Calculated properties

tetragonal Ta2Pd9Au (P4/mmm) | r2SCAN | mean atoms-in-molecules (AIM) basin volume for Ta: 12.8 Å^3 | mean atoms-in-molecules (AIM) basin volume for Pd: 15.6 Å^3 | mean atoms-in-molecules (AIM) basin volume for Au: 18.0 Å^3
La3PtGa10 (Pmmm) | r2SCAN | reflectance at a wavelength of 450 nm: 52 % | reflectance at a wavelength of 550 nm: 53 % | reflectance at a wavelength of 633 nm: 56 % | reflectance at a wavelength of 650 nm: 56 %
tetragonal Sc5Mg2Pd2Ag (P4/mbm) | r2SCAN | scandium 3d occupation number per atom: 1.9 | centre of gravity of the occupied Sc 3d states with respect to the Fermi energy: -1.61 eV | palladium 4d occupation number per atom: 9.3 | centre of gravity of the occupied Pd 4d states with respect to the Fermi energy: -4.02 eV | silver 4d occupation number per atom: 9.7 | centre of gravity of the occupied Ag 4d states with respect to the Fermi energy: -5.57 eV
tetragonal UAsS (P4/nmm) | r2SCAN | centre of gravity of the occupied As 4p states with respect to the Fermi energy: -3.34 eV | sulfur 3p occupation number per atom: 4.4 | centre of gravity of the occupied S 3p states with respect to the Fermi energy: -4.09 eV
Hf2ZrNi2Pt2As4 (Pm) | HSE06 | calculated E_gap with SO coupling: 0.00 eV
orthorhombic FeBr2Cl (Imm2) | r²SCAN+U+rVV10 | average volume per atom: 27.0 Å^3/atom
orthorhombic La7GeP5 (Cmcm) | r²SCAN+rVV10 | closest La–P contact distance: 2.88 Å | closest La–Ge contact distance: 3.07 Å
rhombohedral CdPdO3 (R-3) | r2SCAN | electron effective mass m_n* (density of states): 5.4 m_0 | effective density of states in the conduction band at 300 K: 3.2e+20 per cm³ | energy offset of the second conduction band from the first: 0.39 eV | effective hole mass: 1.9 m_0 | hole DOS mass m_dh: 6.5 m_0 | effective valence band density of states (300 K): 4.1e+20 per cm³
rhombohedral PbHgBr2 (R-3m) | r²SCAN+rVV10 | average volume per atom: 36.6 Å^3/atom
orthorhombic Y2MnB10 (Pbam) | r2SCAN | average volume per atom: 10.0 Å^3/atom
Rb2BaNp2S7 (I4/mmm) | r²SCAN+rVV10 | m_e*: 7.00 m_0
V(PO4)(OH) (C2/c) | r²SCAN+U | average volume per atom: 10.2 Å^3/atom